At the HSE06 on r2SCAN geometries level, an In atom (bonded to 4 O; to 5 O without the defect; 3.11 Å from the defect) at an O vacancy holding one H (charge +1; as H on metal; the missing O was bonded to 2 In, 1 Ga and 1 Zn; nearest metals Ga at 1.9 Å, Zn at 2.5 Å, In at 2.7 Å, In at 3.1 Å and In at 3.6 Å) in amorphous phase of In-Ga-Zn-O with 3:2:1 cation stoichiometry (remark: such values missed their lab check, which had only other elements; a learned potential made the glass; the sign means little, as η is near 1) shows a C_Q (e²qQ/h) of ¹¹⁵In of 211 MHz.
According to r2SCAN with semicore states, an In atom (bonded to 6 O at 2.08 to 2.44 Å) in am-InGaZnO<sub>4</sub> (no defects, quench #6) (remark: such values missed their lab check, which had only other elements; a learned potential made the glass) has a C_Q (e²qQ/h) of ¹¹⁵In of 192 MHz.
At the LAK on r2SCAN geometries level, an In atom (bonded to 6 O; 3.51 Å from the defect) at interstitial H (charge -1; as a hydroxyl; nearest metals Ga at 2.5 Å, In at 2.6 Å, In at 2.8 Å, In at 2.9 Å and In at 3.0 Å) in a-In-Ga-O (cation ratio In:Ga = 1:1) (remark: such values missed their lab check, which had only other elements; a learned potential made the glass; metals trap two of the electrons, and in HSE06 such forms are almost never as stable as charge +1; includes a lasting rearrangement of the glass) shows a C_Q (e²qQ/h) of ¹¹⁵In of 157 MHz.
According to LAK on r2SCAN geometries, an In atom (bonded to 5 O; to 6 O without the defect; 3.91 Å from the defect) at interstitial H (charge -1; as a hydroxyl; nearest metals In at 2.6 Å, In at 2.7 Å, In at 2.8 Å, In at 2.9 Å and In at 2.9 Å) in am-In<sub>2</sub>O<sub>3</sub> (remark: such values missed their lab check, which had only other elements; a learned potential made the glass; it may ionize in a larger cell; metals trap two of the electrons, and in HSE06 such forms are almost never as stable as charge +1; includes a lasting rearrangement of the glass) has a C_Q (e²qQ/h) of ¹¹⁵In of 145 MHz.